{"formula": "O-vacancy defect near the interface of an amorphous HfO₂ film on amorphous In₂O₃", "case": "2.0 Å into the amorphous HfO2 from interface 1, total charge +2, reaction: H in the O vacancy + H on a nearby anion → the vacancy + H2", "xc": "HSE06 + transition-state theory with a kT/h prefactor", "remark": "one path at one site in one model; the H2 is bound to the site; not checked against measurements", "log₁₀ of the forward reaction rate (s⁻¹) including zero-point energy at 125 °C": 1.1, "log₁₀ of the forward reaction rate (s⁻¹) including zero-point energy at 400 °C": 6.1}
{"formula": "gaseous GaMe2(dmae)⁺", "case": "doublet, cation of: (2-dimethylaminoethoxo)dimethylgallium", "xc": "ωB97X-D3(BJ)", "maximum bond angle θ(C-Ga-N) [°]": 121, "smallest ∠(C–Ga–O) [°]": 97, "maximum bond angle θ(C-Ga-O) [°]": 138, "∠N–Ga–O [°]": 90}
{"formula": "the gas-phase dissociation TiCp2Cl⁺ → TiCpCl⁺ + Cp", "xc": "ωB97M-V//ωB97X-D3(BJ)", "remark": "not checked against measurements", "dissociation energy (T = 0 K) [eV]": 3.46}
{"formula": "calcium monosilicide (CaSi)", "sg": "Cmcm", "case": "Ca-rich by 0.2 at.%", "xc": "RPBE + transition-state theory with r²SCAN vibrations", "remark": "the same calculation in r2SCAN missed its lab check on diffusion in compounds; a lower path may exist", "Arrhenius activation energy of the a-axis net-transport diffusion coefficient (not the tracer one) of Ca at 300 °C [eV]": 2.20, "log10 D_Ca (cm²/s) at 100 °C, ∥ a, net transport, not tracer": -37.0, "log10 D_Ca (cm²/s) at 300 °C, ∥ a, net transport, not tracer": -26.5, "log10 D_Ca (cm²/s) at 400 °C, ∥ a, net transport, not tracer": -23.6}
{"formula": "hafnium zirconate (HfZrO₄)", "sg": "Pc", "case": "complex formed by the oxygen self-interstitial and a silicon-on-hafnium substitution, polar orthorhombic phase, Hf and Zr in alternate (001) planes, charge 0, C1 symmetry, local vibrational mode: the only one, mainly a stretch of O-O", "xc": "PBEsol at r²SCAN's lattice", "remark": "its lab check passed, but had no case like this; the structure may be metastable in r2SCAN", "harmonic frequency ω [cm⁻¹]": 993}
{"formula": "amorphous ternary oxide containing indium and zinc in a mole ratio of 1 to 3", "case": "O atom (bonded to 1 In and 3 Zn; 2.93 Å from the defect) at interstitial H (charge -1; as H on metal; nearest metals Zn at 1.6 Å, Zn at 1.7 Å, Zn at 2.6 Å, Zn at 2.6 Å and Zn at 2.8 Å)", "xc": "LAK on r²SCAN geometries", "remark": "such values missed their lab check; a learned potential made the glass; usually not the lowest form at this charge; includes a lasting rearrangement of the glass", "¹⁷O quadrupolar coupling constant C_Q [MHz]": -1.56}
{"formula": "amorphous InGaZnO_x (In/Ga/Zn molar ratio 1/3/6)", "case": "O atom (bonded to 1 In and 2 Zn; 2.82 Å from the defect) at interstitial H (charge -1; as H on metal; nearest metals Zn at 1.6 Å, Zn at 1.7 Å, Ga at 2.3 Å, Zn at 2.8 Å and In at 3.1 Å)", "xc": "LAK on r²SCAN geometries", "remark": "such values missed their lab check; a learned potential made the glass; usually not the lowest form at this charge", "¹⁷O quadrupolar coupling constant C_Q [MHz]": 3.78}
{"formula": "Ru(CH3CH)Cp(CO)2 adsorbed on Ru(10-15)", "xc": "optB88-vdW//rev-vdW-DF2", "remark": "the same calculation in rev-vdW-DF2 missed its lab check; some starts fell apart, so it may be short-lived", "ΔE_form (ref. Ru(s), CH₄(g), H₂O(g), H₂(g)) [eV]": 7.76}
{"formula": "Si at the Rh/β-Si₃N₄ coincidence phase boundary, (111) plane of Rh against (0001) plane of β-Si₃N₄", "case": "solute at an Rh site, 0.8 Å from the interface plane, 1.56 nm² of interface per solute atom, matching 25:3 surface unit cells, rotated 30°, Si₃N₄ at 2% and 2% strain", "xc": "r2SCAN", "remark": "not checked against measurements; an idealized interface, with no sites tried inside the Si3N4", "E_seg relative to a substitutional site in bulk Rh (negative if bound) [eV]": -0.23}
{"formula": "amorphous In-Zn oxide (In:Zn = 2:1)", "case": "In atom (neighbours O at 2.17, 2.17, 2.21, 2.21, 2.32 and 2.33 Å; H at 2.30 Å; nearest metal Zn at 3.21 Å; 2.3 Å from the defect) at interstitial H (charge 0; as H on metal; nearest metals Zn at 1.7 Å, In at 2.3 Å, Zn at 2.4 Å, Zn at 2.6 Å and In at 3.2 Å)", "xc": "HSE06 on r²SCAN geometries", "remark": "a learned potential made the glass; the structure isn't a minimum in HSE06; this method's Ga and In couplings were 30 to 70% too small in two measured radicals; the isotropic part lacks core polarization; this form is never the stable one in HSE06", "¹¹⁵In isotropic hyperfine coupling constant [MHz]": -126, "¹¹⁵In hyperfine coupling tensor principal component (smallest in magnitude) [MHz]": -116, "¹¹⁵In A-tensor principal value (middle by absolute value) [MHz]": -130, "principal ¹¹⁵In hyperfine coupling constant of greatest magnitude [MHz]": -131}
{"formula": "the reaction CH3CH(CH)NCHCNC(CH2)CH2* → CH3CH(C)NCHCNC(CH2)CH2* + H* on Ni(111)", "xc": "RPBE//rev-vdW-DF2", "remark": "not checked against measurements", "reaction energy for separately adsorbed reactants and products [eV]": -0.16}
{"formula": "gas-phase reaction SiF2(CH3)2 → SiF2CH3 + CH3", "xc": "a collision-limit estimate on ωB97M(2)//PBE0-D3(BJ) with Lindemann falloff", "remark": "not checked against measurements", "upper bound on the rate constant as log10(k/s⁻¹), 300 °C, 100 Pa N₂": -19.0}